Calculated properties

At the r²SCAN level, Mo3IrO8 in P2/m shows a formation energy of -1.81 eV per atom.
According to GGA-PBE, 3C-silicon carbide (remark: doubtful: it includes the strain energy of another functional's geometry) has a formation energy of -0.27 eV per atom. As measured, it has a formation enthalpy of -65.3 kJ/mol (cubic, beta, 298.15 K).
According to rev-vdW-DF2, the niobium molybdenum rhenium sulfide NbMo2ReS8 in No. 6 (remark: doubtful: it includes the strain energy of another functional's geometry) has a formation energy of -1.09 eV per atom.
At the MACE-MPA-0+D3(BJ) (machine-learned potential) level, a sheet of BiSbI6 in P312 (1 layer) shows a formation energy of -0.70 eV per atom.
At the MACE-MPA-0 (machine-learned potential) level, yttrium niobate in No. 4 shows a formation energy of -3.17 eV per atom.
At the r²SCAN+rVV10 level, YScN2 in P3m1 (remark: doubtful: it includes the strain energy of another functional's geometry) shows a formation energy of -2.13 eV per atom.
At the LDA level, Li2CuAgGa4S8 in No. 38 (remark: doubtful: it includes the strain energy of another functional's geometry) shows a formation energy of -0.88 eV per atom.
At the GGA-PBEsol level, ordered Sc0.5Al0.5N in No. 59 shows a formation energy of -1.66 eV per atom.
According to GGA-PBEsol, the Ti-W compound TiW in No. 65 has a formation energy of -0.03 eV per atom.
According to GGA-PBE, the palladium platinum germanide PdPt3Ge4 in No. 6 has a formation energy of -0.48 eV per atom.
According to GGA-PBE, Nb4CN3 in Pm-3m has a formation energy of -0.91 eV per atom.
At the GGA-PBE level, an isolated sheet of orthorhombic molybdenum trioxide (number of layers: 1) (remark: doubtful: it includes the strain energy of another functional's geometry) shows a formation energy of -1.91 eV per atom.
According to GGA-PBEsol, the hafnium zirconium tin oxide Hf2ZrSnO8 in No. 47 has a formation energy of -3.13 eV per atom.
According to GGA-PBEsol, ordered Sn0.5Si2.5C in No. 8 has a formation energy of 0.19 eV per atom.
At the SevenNet-l3i5 (machine-learned potential) level, ZrVTeS7 in P1 shows a formation energy of -0.55 eV per atom.
At the SCAN level, ScInAlGaO6 in No. 8 (remark: doubtful: it includes the strain energy of another functional's geometry) shows a formation energy of -2.80 eV per atom.
According to LDA, Y4Pt4Sn3Ge in P-43m (remark: doubtful: it includes the strain energy of another functional's geometry) has a formation energy of -1.02 eV per atom.
According to GGA-PBEsol, the barium yttrium indium selenide Ba2YInSe5 in No. 36 has a formation energy of -1.65 eV per atom.
At the LDA level, ZrGe in Pnma (remark: doubtful: it includes the strain energy of another functional's geometry) shows a formation energy of -0.90 eV per atom.
At the LDA level, TiNbGa2 in Pmmm shows a formation energy of -0.43 eV per atom.
According to MACE-MPA-0+D3(BJ) (machine-learned potential), Mo3S4Se2 in Cm has a formation energy of -0.89 eV per atom.
According to SevenNet-0 (machine-learned potential), potassium oxide in No. 147 has a formation energy of -0.99 eV per atom. Measurements on K2O (Fm-3m) find a formation enthalpy of -361.5 kJ/mol, or -1.249 eV/atom (298 K).
According to r²SCAN, PbHfSi3O9 in No. 188 has a formation energy of -3.02 eV per atom.
At the PET-OMAD-S (machine-learned potential) level, the titanium tantalum niobium carbide TiTa2NbC4 in No. 160 shows a formation energy of -0.77 eV per atom.
According to r²SCAN, monoclinic zirconia in No. 14 has a formation energy of -3.75 eV per atom. As measured, it has a formation enthalpy of -263.04 kcal/mol (α, monoclinic, single crystal, 298.15 K).
At the MACE-MPA-0 (machine-learned potential) level, Mg3P2O8 in No. 166 shows a formation energy of -2.62 eV per atom. Experimentally, Mg3P2O8 (P21/c) has a formation enthalpy of -3780.7 kJ/mol, or -3.0142 eV/atom (298 K).
According to PET-OMAD-S (machine-learned potential), an isolated sheet of Pt3Te2Se4 has a formation energy of -0.33 eV per atom.
At the PET-OMat-S (machine-learned potential) level, FeNi3B2 in Fmm2 (remark: not the ground state) shows a formation energy of -0.25 eV per atom.
At the GGA-PBE level, ordered Na2Si0.5Ge0.5O3 in No. 8 shows a formation energy of -2.05 eV per atom.
At the r²SCAN level, β1-Cu3Al in Fm-3m (remark: doubtful: it includes the strain energy of another functional's geometry) shows a formation energy of -0.18 eV per atom. Measurements on Cu3Al (phase not stated) find a formation enthalpy of -16.8 kcal/mol (298 K).
At the LDA level, an isolated sheet of MoWReS5Se (remark: doubtful: it includes the strain energy of another functional's geometry) shows a formation energy of -0.74 eV per atom.
According to SevenNet-0+D3(BJ) (machine-learned potential), an isolated sheet of ordered In0.5Ga0.5Se0.5Te0.5 in No. 156 (number of layers: 1) has a formation energy of -0.28 eV per atom.